Relaxed structures from a DFT study of these cases:
- C on O's site with added H near the interface of amorphous HfO2 on amorphous InGa3Zn2O8
- C on O's site near the interface of amorphous HfO2 on amorphous InGa3Zn2O8

They can include metastable forms and reference structures, such as a clean host or a free molecule. Learned potentials proposed many of the starting structures, and made any amorphous part.

A periodic cell (CGa30Hf40In10O159Zn20, charge +1, net moment 1 μB), relaxed in r2SCAN:
260
Lattice="11 0 0 0 11 0 0 0 25.96" pbc="T T T"
Ga 0.863 4.861 0.239
O 0.611 1.307 0.374
Ga 1.861 9.354 0.529
O 4.292 0 0.667
O 0.693 7.965 0.675
O 4.525 5.756 0.802
Zn 4.789 1.903 0.955
O 10.226 5.834 0.968
O 3.482 8.463 0.965
In 9.752 2.408 1.093
O 7.756 9.819 1.329
Zn 7.27 0.763 1.655
O 7.279 5.976 1.713
Zn 7.038 7.974 1.743
In 9.872 9.893 1.681
O 1.79 5.56 1.75
O 1.047 10.36 1.924
Ga 1.43 1.316 2.089
O 6.184 2.674 2.147
Zn 5.694 4.625 2.056
Ga 4.504 9.769 2.084
O 3.182 2.039 2.16
O 0.61 3.061 2.331
Ga 0.411 6.931 2.289
O 9.616 7.938 2.44
O 9.412 0.782 2.516
Ga 8.957 5.519 2.525
O 8.906 3.662 2.57
Zn 2.656 3.877 2.57
In 3.415 6.802 2.559
O 5.848 0.039 2.925
O 5.237 8.083 2.907
O 1.679 7.972 3.2
O 4.203 4.892 3.387
O 3.377 10.22 3.486
Zn 7.534 2.778 3.6
O 10.648 5.759 3.595
Zn 4.155 1.044 3.659
Ga 1.55 9.777 3.735
Ga 0.197 4.04 3.862
O 1.241 0.851 4.025
O 8.213 6.125 4.227
O 10.694 9.652 4.431
Ga 6.889 10.649 4.384
In 9.334 7.903 4.517
O 7.358 8.891 4.525
In 10.154 0.791 4.579
O 1.948 3.926 4.632
Ga 5.761 7.912 4.676
O 8.075 1.02 4.896
O 3.102 6.708 4.909
O 10.324 2.95 5.058
O 6.703 3.562 5.09
Ga 3.466 4.948 5.167
O 3.907 1.947 5.276
Ga 7.292 5.204 5.493
O 5.848 6.343 5.575
In 1.93 1.947 5.721
O 5.989 0.125 5.89
O 2.045 9.597 6.008
Zn 5.189 2.988 6.191
Ga 2.891 7.878 6.227
O 4.71 8.546 6.195
O 9.799 7.901 6.51
O 10.783 0.435 6.617
Zn 10.967 9.456 6.608
Ga 7.471 1.077 6.747
Ga 10.35 3.43 6.845
O 4.074 4.496 6.854
Ga 4.695 10.336 6.9
C 2.719 10.486 6.892
O 1.054 2.868 7.321
O 7.869 5.218 7.264
O 10.456 5.188 7.287
Zn 5.669 7.067 7.354
O 6.316 2.264 7.565
O 9.046 2.325 7.596
Ga 9.072 6.642 7.654
O 1.981 7.417 7.73
O 8.28 10.744 7.796
O 7.36 7.654 8.174
Ga 9.906 0.572 8.272
Zn 0.863 5.867 8.308
O 5.666 10.384 8.472
In 7.632 3.592 8.684
O 0.21 9.838 8.67
Ga 2.06 10.341 8.748
Ga 4.135 4.629 8.813
O 4.491 6.651 8.835
Ga 7.333 9.426 8.821
Zn 1.708 2.615 9.028
Zn 5.455 1.417 9.133
O 3.725 2.808 9.107
O 10.132 6.892 9.245
Ga 2.788 7.391 9.471
O 5.946 4.613 9.563
O 2.333 5.446 9.602
O 3.325 9.194 9.573
O 1.906 0.75 9.891
Ga 10.62 8.689 10.03
O 9.874 1.025 10.086
O 7.121 2.018 10.089
O 8.838 9.345 10.133
In 6.248 6.638 10.168
O 8.796 4.15 10.446
O 6.319 8.84 10.435
O 1.25 7.809 10.593
Ga 9.485 5.86 10.708
Ga 4.726 9.843 10.671
O 4.804 0.657 10.758
O 1.105 3.107 10.771
Ga 8.252 0.896 11.018
Zn 0.493 0.436 11.147
In 3.298 1.972 11.163
O 8.063 6.858 11.165
Ga 1.808 4.776 11.432
Zn 7.173 3.433 11.556
O 3.528 4.008 11.639
O 10.919 5.282 11.684
Ga 7.849 8.808 11.673
O 5.011 6.671 11.847
O 0.034 9.604 11.847
In 10.224 3.108 12.001
O 7.599 10.671 12.221
O 4.41 9.318 12.384
O 8.314 2.076 12.504
Ga 4.699 5.044 12.514
Ga 1.085 8.031 12.482
O 10.971 1.283 12.832
O 2.06 6.314 12.803
O 2.78 0.934 12.892
O 6.203 4.115 12.978
Zn 5.623 8.037 13.184
O 1.29 3.736 13.319
O 10.527 7.386 13.377
O 7.522 8.232 13.369
Zn 10.336 10.405 13.462
Zn 3.395 10.215 13.633
O 9.694 4.155 13.813
Hf 0.205 5.508 13.863
Hf 7.382 0.794 14.087
Hf 1.564 1.961 14.083
O 2.048 8.6 14.061
O 4.252 5.229 14.354
Zn 8.88 7.467 14.509
O 5.707 2.012 14.713
Hf 3.136 6.913 14.695
O 8.884 10.655 14.731
Hf 5.684 4.002 15.045
O 4.878 7.927 14.971
O 0.476 10.74 15.055
O 8.456 2.118 15.339
O 6.084 10.598 15.263
O 1.626 5.655 15.351
O 3.041 2.449 15.487
O 3.249 10.58 15.521
O 7.286 5.043 15.591
O 10.04 5.935 15.608
O 0.422 2.142 15.76
Hf 9.091 4.077 15.8
Hf 9.924 0.826 16.096
Hf 4.582 0.96 16.113
O 7.931 7.859 16.149
Hf 1.531 9.438 16.152
Hf 6.145 8.844 16.405
O 2.672 7.651 16.596
O 10.965 8.085 16.707
O 5.377 3.947 17.036
O 10.934 4.089 17.042
Hf 1.819 2.967 17.145
Hf 0.655 6.182 17.063
O 10.097 10.365 17.502
O 5.947 1.206 17.607
O 5.459 7.184 17.552
O 8.416 4.258 17.726
Hf 9.114 8.475 17.735
Hf 6.827 5.62 17.791
O 3.484 1.847 17.884
O 9.512 1.816 17.882
O 4.913 9.722 17.892
O 7.467 9.678 17.886
O 2.134 10.061 17.902
O 2.163 4.806 18.004
Hf 3.665 8.079 18.418
O 1.036 1.77 18.577
O 8.222 6.831 18.686
Hf 5.269 2.832 18.792
Hf 10.038 3.63 18.889
O 10.739 5.744 18.902
O 1.643 7.5 18.987
Hf 10.064 0.404 19.248
Hf 6.392 10.921 19.191
Hf 2.667 0.475 19.31
O 6.06 4.767 19.419
O 10.123 8.414 19.54
O 3.826 6.449 19.666
O 6.905 2.095 19.807
Hf 1.774 5.606 19.905
O 4.623 0.919 19.99
O 3.258 9.407 20.093
O 8.341 10.793 20.099
O 0.771 10.774 20.178
O 0.719 3.889 20.327
O 8.854 4.512 20.282
O 4.173 3.427 20.423
Hf 9.455 6.485 20.438
O 9.844 2.066 20.467
Hf 0.959 8.754 20.496
O 6.125 9.715 20.903
O 2.365 1.574 21.14
Hf 4.741 5.312 21.149
Hf 7.619 3.235 21.287
O 0.397 6.772 21.268
O 8.052 7.664 21.331
Hf 0.562 2.272 21.508
O 2.654 5.569 21.735
Hf 8.08 9.614 21.775
Hf 4.367 9.023 21.863
O 10.244 9.483 21.892
Hf 4.215 1.989 21.975
O 6.635 4.884 21.983
O 5.281 7.155 22.025
O 2.284 8.415 22.14
O 6.229 2.127 22.532
O 9.126 5.698 22.52
O 4.253 10.947 22.528
O 4.232 3.95 22.889
Hf 7.22 6.657 22.95
O 8.709 2.767 22.951
O 0.499 3.452 23.126
Hf 1.63 6.74 23.053
O 0.434 0.927 23.234
O 7.123 8.716 23.448
O 8.657 10.731 23.484
Hf 10.657 10.144 23.693
Hf 9.69 4.328 23.853
O 0.298 8.187 23.893
O 3.183 1.717 24.03
O 4.244 8.901 24.029
Hf 7.12 2.188 24.404
O 3.095 6.321 24.413
O 0.314 5.767 24.522
O 5.781 5.935 24.499
Hf 3.944 10.852 24.551
O 6.112 0.288 24.725
Hf 1.284 2.173 24.662
Hf 4.139 4.452 24.757
O 8.425 6.715 24.762
O 1.951 10.31 24.949
O 8.045 3.944 25.05
Hf 7.494 9.878 25.1
O 5.445 2.996 25.384
Hf 10.221 7.346 25.358
Hf 4.594 7.423 25.371
O 10.688 3.493 25.541
O 2.336 3.815 25.532
O 9.647 9.428 25.491
Zn 7.245 5.508 25.805
O 6.231 8.401 25.947
O 8.215 1.28 25.956

A periodic cell (CGa30Hf40In10O159Zn20, charge -1, net moment 1 μB), relaxed in r2SCAN:
260
Lattice="11 0 0 0 11 0 0 0 25.96" pbc="T T T"
O 6.3 8.41 0.027
Ga 0.846 4.842 0.23
O 0.573 1.304 0.336
O 4.334 0.008 0.637
Ga 1.819 9.345 0.572
O 4.412 5.838 0.652
O 0.529 8.049 0.828
Zn 4.811 1.923 0.943
O 3.478 8.504 0.901
O 10.288 5.839 0.982
In 9.7 2.427 1.067
O 7.719 9.992 1.332
O 1.831 5.478 1.723
Zn 7.298 0.869 1.767
O 7.111 5.764 1.808
Zn 7.069 7.952 1.784
In 9.788 9.834 1.811
O 1.022 10.377 1.936
Ga 1.385 1.282 2.09
O 3.13 2.016 2.055
Ga 4.493 9.768 2.071
O 6.252 2.466 2.183
O 0.566 3.026 2.308
Ga 0.581 6.796 2.297
O 8.998 7.76 2.293
O 9.347 0.898 2.532
Ga 8.903 5.689 2.509
In 3.542 6.678 2.493
Zn 2.6 3.786 2.641
O 8.998 3.789 2.57
Zn 5.998 4.314 2.7
O 5.245 8.052 2.865
O 5.79 10.969 2.988
O 1.828 7.914 3.072
O 4.205 4.784 3.352
O 3.336 10.294 3.406
Zn 4.184 1.1 3.557
O 10.635 5.851 3.597
Ga 1.572 9.692 3.731
Ga 0.061 4.038 3.804
O 10.334 9.612 3.913
Zn 8.103 2.818 3.964
O 1.195 0.822 4.069
O 8.187 6.126 4.293
In 9.168 7.947 4.505
Ga 6.805 10.706 4.459
In 10.161 0.687 4.574
O 1.77 3.908 4.606
Ga 5.626 7.973 4.676
O 7.238 8.954 4.666
O 6.62 3.761 4.783
O 3.892 2.342 4.939
O 3.149 6.547 4.873
O 8.083 1.014 4.984
O 10.037 3.002 4.992
Ga 3.355 4.757 5.141
O 1.54 9.194 5.537
Ga 7.187 5.314 5.559
In 2.14 1.615 5.846
O 5.895 6.572 5.8
O 4.392 8.73 5.874
O 5.937 0.287 5.963
Zn 5.277 2.946 6.048
Ga 2.683 7.865 5.994
O 9.722 7.897 6.508
O 10.569 0.198 6.588
Ga 7.498 1.056 6.832
Ga 10.359 3.4 6.783
O 4.107 4.423 6.821
Zn 0.065 9.289 6.763
Ga 4.665 10.313 6.881
C 2.991 0.161 7.21
O 8.008 5.056 7.183
O 0.982 2.691 7.255
O 10.544 5.148 7.269
O 6.353 2.353 7.522
Zn 5.613 7.539 7.452
O 9.072 2.28 7.615
Ga 9.145 6.542 7.63
O 2.013 7.449 7.691
O 8.176 10.797 8.031
O 5.774 9.43 8.051
Ga 9.907 0.542 8.285
Zn 0.93 5.882 8.269
O 7.524 7.401 8.355
In 7.703 3.608 8.7
Ga 4.179 4.71 8.713
O 0.34 9.859 8.729
Ga 7.48 9.232 8.833
Ga 2.207 10.433 8.796
O 4.53 6.676 8.853
Zn 1.672 2.608 8.981
Zn 5.353 1.77 9.087
O 3.696 2.912 9.143
O 10.235 6.848 9.233
Ga 2.832 7.416 9.419
O 5.973 4.601 9.536
O 2.374 5.473 9.579
O 3.352 9.194 9.671
O 1.894 0.795 10.001
Ga 10.732 8.653 10.033
O 9.861 1.015 10.101
O 7.081 2.081 10.113
In 6.33 6.607 10.152
O 8.958 9.253 10.164
O 4.768 0.595 10.437
O 8.848 4.164 10.463
O 6.42 8.856 10.468
O 1.313 7.784 10.624
O 1.083 3.172 10.726
Ga 9.546 5.881 10.708
Ga 4.8 9.795 10.699
Ga 8.223 0.934 11.001
In 3.319 1.959 11.143
Zn 0.453 0.407 11.157
O 8.116 6.823 11.251
Ga 1.837 4.81 11.371
Zn 7.242 3.499 11.59
O 3.523 4 11.686
O 10.973 5.324 11.711
Ga 7.935 8.795 11.701
O 5.087 6.693 11.855
O 0.093 9.595 11.889
In 10.283 3.112 12.016
O 7.646 10.684 12.217
O 8.349 2.093 12.503
Ga 4.705 5.068 12.506
Ga 1.145 8.037 12.502
O 4.603 9.435 12.455
O 2.119 6.323 12.828
O 2.922 0.981 12.924
O 0.034 1.285 12.859
O 6.202 4.125 12.983
Zn 5.708 8.028 13.215
O 1.302 3.724 13.341
O 10.605 7.411 13.432
O 7.604 8.268 13.41
Zn 10.382 10.392 13.488
Zn 3.467 10.227 13.67
O 9.715 4.179 13.809
Hf 0.251 5.513 13.868
Hf 7.424 0.795 14.095
Hf 1.633 1.965 14.091
O 2.132 8.633 14.056
O 4.28 5.257 14.358
Zn 8.94 7.478 14.552
O 5.758 2.024 14.72
Hf 3.172 6.931 14.715
O 8.925 10.672 14.746
O 4.918 7.945 14.984
Hf 5.689 4.013 15.053
O 0.507 10.735 15.076
O 8.503 2.132 15.337
O 6.123 10.615 15.291
O 1.655 5.679 15.369
O 3.102 2.504 15.495
O 3.279 10.62 15.548
O 7.291 5.055 15.583
O 10.055 5.957 15.61
O 0.492 2.135 15.772
Hf 9.098 4.103 15.795
Hf 9.967 0.848 16.11
Hf 4.619 0.997 16.129
O 7.949 7.895 16.169
Hf 1.567 9.454 16.179
Hf 6.162 8.864 16.446
O 2.704 7.679 16.613
O 10.985 8.11 16.72
O 5.393 3.946 17.048
O 10.944 4.103 17.029
Hf 0.662 6.201 17.077
Hf 1.846 2.998 17.154
O 10.098 10.39 17.517
O 5.954 1.209 17.631
O 5.469 7.184 17.565
O 8.427 4.276 17.716
Hf 6.832 5.623 17.82
Hf 9.126 8.5 17.76
O 9.529 1.838 17.886
O 3.495 1.873 17.894
O 4.93 9.714 17.936
O 7.476 9.695 17.929
O 2.135 10.113 17.911
O 2.167 4.84 18.012
Hf 3.676 8.084 18.453
O 1.049 1.81 18.578
O 8.221 6.849 18.69
Hf 5.272 2.843 18.826
Hf 10.051 3.655 18.894
O 10.733 5.772 18.893
O 1.648 7.529 18.996
Hf 6.401 10.946 19.246
Hf 10.061 0.429 19.269
Hf 2.662 0.519 19.337
O 6.077 4.766 19.44
O 10.121 8.447 19.558
O 3.83 6.46 19.689
O 6.917 2.099 19.807
Hf 1.769 5.639 19.925
O 4.619 0.944 19.997
O 3.244 9.43 20.105
O 8.357 10.812 20.138
O 0.766 10.799 20.185
O 0.71 3.923 20.32
O 8.848 4.534 20.264
O 4.181 3.457 20.45
O 9.843 2.098 20.471
Hf 9.446 6.509 20.454
Hf 0.958 8.784 20.527
O 6.136 9.765 20.97
O 2.345 1.639 21.14
Hf 4.722 5.339 21.219
Hf 7.601 3.278 21.292
O 0.394 6.797 21.261
O 8.04 7.695 21.324
Hf 0.538 2.325 21.544
O 2.633 5.594 21.747
Hf 8.11 9.631 21.831
Hf 4.354 9.066 21.883
O 10.272 9.484 21.943
Hf 4.186 2.042 22.032
O 6.631 4.917 21.997
O 5.288 7.198 22.037
O 2.256 8.449 22.164
O 6.208 2.161 22.498
O 9.133 5.739 22.477
O 4.195 10.991 22.52
O 4.225 4.007 22.927
O 8.668 2.859 22.963
Hf 7.242 6.678 22.98
O 0.44 3.505 23.136
Hf 1.6 6.764 23.086
O 0.427 0.946 23.226
O 7.256 8.695 23.534
O 8.682 10.774 23.5
Hf 10.67 10.159 23.76
Hf 9.608 4.426 23.931
O 3.144 1.732 24.029
O 0.283 8.194 23.972
O 4.283 8.959 24.003
O 3.108 6.405 24.348
Hf 7.094 2.202 24.401
O 0.303 5.799 24.547
O 5.812 5.973 24.481
Hf 3.904 10.876 24.567
O 6.072 0.324 24.651
Hf 1.241 2.206 24.661
Hf 4.123 4.529 24.834
O 8.48 6.461 24.781
O 1.911 10.274 24.959
O 8.027 3.891 25.146
Hf 7.501 9.998 25.176
O 5.423 3.033 25.375
Hf 10.164 7.355 25.426
Hf 4.636 7.48 25.36
O 10.658 3.506 25.532
O 2.309 3.844 25.483
O 9.602 9.417 25.522
O 8.213 1.246 25.865
Zn 7.099 5.4 25.904

A periodic cell (CGa30Hf40In10O159Zn20, charge -1, net moment 1 μB), relaxed in r2SCAN:
260
Lattice="11 0 0 0 11 0 0 0 25.96" pbc="T T T"
O 6.305 8.403 0.034
Ga 0.873 4.833 0.212
O 0.627 1.315 0.353
O 4.335 0.013 0.649
Ga 1.835 9.357 0.562
O 4.454 5.833 0.651
O 0.49 8.109 0.853
O 3.486 8.497 0.892
Zn 4.856 1.919 0.996
O 10.312 5.841 0.96
In 9.754 2.416 1.069
O 7.759 9.965 1.319
Zn 7.335 0.831 1.721
O 1.861 5.497 1.682
O 7.143 5.764 1.808
Zn 7.083 7.955 1.797
In 9.838 9.802 1.807
O 1.096 10.387 1.95
Ga 1.441 1.294 2.106
O 3.193 2.024 2.106
Ga 4.512 9.771 2.071
O 6.369 2.499 2.202
O 0.625 3.039 2.322
Ga 0.599 6.794 2.274
O 9.01 7.752 2.306
O 9.387 0.874 2.503
Ga 8.94 5.667 2.507
In 3.558 6.705 2.456
O 9.044 3.767 2.57
Zn 2.628 3.802 2.686
Zn 5.984 4.367 2.679
O 5.25 8.067 2.879
O 5.814 10.989 2.959
O 1.84 7.894 3.075
O 4.225 4.835 3.369
O 3.398 10.222 3.48
Zn 4.168 1.045 3.639
O 10.663 5.852 3.567
Ga 1.595 9.672 3.74
Zn 7.934 2.716 3.756
Ga 0.086 4.048 3.814
O 10.377 9.613 3.925
O 1.233 0.824 4.064
O 8.273 6.07 4.303
Ga 6.821 10.649 4.428
In 9.178 7.937 4.491
In 10.179 0.732 4.552
O 1.819 4.076 4.586
O 7.22 8.892 4.643
Ga 5.578 7.933 4.707
O 6.624 3.696 4.798
O 8.08 0.988 4.928
O 3.33 6.709 4.908
O 3.859 2.303 4.989
O 10.118 2.982 4.994
Ga 3.393 4.887 5.164
Ga 7.265 5.228 5.522
O 1.609 9.205 5.56
O 5.909 6.433 5.661
O 5.955 0.188 5.941
In 2.108 1.559 5.896
Zn 5.235 2.962 6.078
Ga 2.758 7.926 6.106
O 4.599 8.629 6.248
O 9.74 7.914 6.486
O 10.706 0.278 6.56
Zn 0.067 9.323 6.72
Ga 7.491 1.037 6.785
Ga 10.391 3.398 6.778
O 4.121 4.481 6.841
Ga 4.706 10.375 7.021
C 2.959 0.098 7.213
O 1.047 2.779 7.257
O 7.898 5.157 7.258
O 10.474 5.158 7.267
Zn 5.602 7.174 7.384
O 6.343 2.312 7.503
O 9.084 2.287 7.586
Ga 9.087 6.61 7.615
O 1.994 7.425 7.716
O 8.289 10.717 7.837
Ga 9.93 0.545 8.242
Zn 0.893 5.857 8.249
O 7.361 7.601 8.223
O 5.747 10.34 8.559
In 7.678 3.571 8.672
O 0.301 9.848 8.707
Ga 4.172 4.623 8.767
Ga 2.169 10.386 8.798
O 4.507 6.632 8.873
Ga 7.385 9.377 8.855
Zn 1.705 2.573 8.988
Zn 5.417 1.459 9.094
O 3.73 2.823 9.132
O 10.149 6.879 9.214
Ga 2.798 7.388 9.449
O 5.98 4.586 9.586
O 2.332 5.45 9.581
O 3.352 9.167 9.647
O 1.906 0.758 10.001
Ga 10.668 8.672 10.024
O 9.864 0.997 10.069
O 7.117 2.006 10.051
O 8.889 9.298 10.15
In 6.278 6.616 10.178
O 8.82 4.139 10.444
O 6.369 8.802 10.488
O 1.257 7.786 10.609
O 4.819 0.676 10.745
O 1.061 3.14 10.72
Ga 9.511 5.856 10.679
Ga 4.796 9.852 10.665
Ga 8.243 0.899 11.002
Zn 0.451 0.418 11.154
In 3.296 1.969 11.177
O 8.094 6.825 11.198
Ga 1.794 4.784 11.373
Zn 7.14 3.44 11.511
O 3.496 4.008 11.662
O 10.934 5.311 11.689
Ga 7.898 8.778 11.694
O 5.035 6.67 11.868
O 0.049 9.594 11.877
In 10.219 3.118 11.989
O 7.644 10.66 12.222
O 4.505 9.376 12.409
O 8.286 2.089 12.485
Ga 4.674 5.048 12.518
Ga 1.102 8.032 12.492
O 10.945 1.288 12.835
O 2.081 6.318 12.82
O 2.8 0.951 12.93
O 6.183 4.105 12.958
Zn 5.654 8.039 13.194
O 1.273 3.72 13.316
O 10.558 7.396 13.411
O 7.559 8.224 13.395
Zn 10.338 10.396 13.476
Zn 3.429 10.226 13.634
O 9.693 4.169 13.807
Hf 0.226 5.507 13.858
Hf 7.382 0.796 14.079
Hf 1.534 1.948 14.087
O 2.078 8.619 14.06
O 4.265 5.234 14.372
Zn 8.897 7.442 14.539
O 5.7 2.018 14.708
Hf 3.147 6.921 14.702
O 8.889 10.669 14.738
Hf 5.715 4.013 15.032
O 4.891 7.933 14.979
O 0.498 10.784 15.062
O 8.438 2.129 15.332
O 6.095 10.61 15.273
O 1.635 5.664 15.361
O 3.004 2.436 15.502
O 3.278 10.574 15.533
O 7.31 5.055 15.572
O 10.048 5.944 15.608
O 0.373 2.194 15.753
Hf 9.113 4.078 15.8
Hf 9.914 0.848 16.103
Hf 4.577 0.986 16.118
O 7.928 7.88 16.164
Hf 1.547 9.462 16.155
Hf 6.142 8.86 16.425
O 2.673 7.668 16.602
O 10.966 8.112 16.705
O 5.39 3.941 17.023
Hf 1.804 2.99 17.148
O 10.938 4.12 17.055
Hf 0.661 6.21 17.072
O 10.089 10.389 17.505
O 5.93 1.206 17.614
O 5.453 7.184 17.553
O 8.417 4.277 17.714
Hf 9.112 8.498 17.747
Hf 6.829 5.63 17.798
O 9.496 1.842 17.881
O 3.475 1.883 17.898
O 4.917 9.713 17.922
O 7.466 9.698 17.906
O 2.125 10.107 17.895
O 2.167 4.83 18.007
Hf 3.665 8.083 18.434
O 1.017 1.781 18.559
O 8.216 6.849 18.683
Hf 5.262 2.846 18.803
Hf 10.032 3.656 18.897
O 10.73 5.773 18.898
O 1.639 7.522 18.984
Hf 6.395 10.946 19.225
Hf 10.062 0.431 19.252
Hf 2.659 0.506 19.327
O 6.058 4.777 19.414
O 10.118 8.443 19.545
O 3.822 6.468 19.684
O 6.906 2.1 19.793
Hf 1.766 5.629 19.914
O 4.615 0.935 19.988
O 3.237 9.43 20.091
O 8.354 10.809 20.121
O 0.76 10.796 20.186
O 0.708 3.91 20.31
O 8.838 4.537 20.267
O 4.186 3.45 20.444
Hf 9.447 6.51 20.446
O 9.833 2.094 20.468
Hf 0.955 8.776 20.515
O 6.133 9.756 20.947
O 2.348 1.631 21.129
Hf 4.729 5.335 21.197
Hf 7.604 3.258 21.288
O 0.397 6.793 21.259
O 8.036 7.687 21.315
Hf 0.538 2.311 21.532
O 2.638 5.576 21.737
Hf 8.101 9.626 21.81
Hf 4.356 9.058 21.87
O 10.268 9.461 21.932
Hf 4.195 2.032 22.017
O 6.638 4.908 21.978
O 5.288 7.19 22.031
O 2.269 8.439 22.148
O 6.218 2.149 22.502
O 9.14 5.737 22.481
O 4.212 10.983 22.514
O 4.245 3.997 22.924
O 8.684 2.842 22.955
Hf 7.245 6.668 22.97
O 0.454 3.49 23.126
Hf 1.62 6.755 23.074
O 0.429 0.936 23.222
O 7.239 8.69 23.517
O 8.678 10.765 23.478
Hf 10.668 10.147 23.738
Hf 9.629 4.409 23.911
O 3.163 1.726 24.013
O 0.319 8.194 23.972
O 4.289 8.955 23.998
O 3.12 6.389 24.349
Hf 7.11 2.199 24.403
O 0.317 5.791 24.529
O 5.825 5.965 24.47
Hf 3.929 10.876 24.563
O 6.089 0.316 24.667
Hf 1.265 2.19 24.652
Hf 4.146 4.512 24.827
O 8.482 6.499 24.78
O 1.933 10.286 24.953
O 8.031 3.909 25.113
Hf 7.515 9.971 25.158
Hf 4.65 7.472 25.344
O 5.44 3.017 25.404
Hf 10.183 7.348 25.407
O 10.677 3.498 25.522
O 2.329 3.831 25.466
O 9.608 9.411 25.488
O 8.243 1.254 25.857
Zn 7.124 5.418 25.898
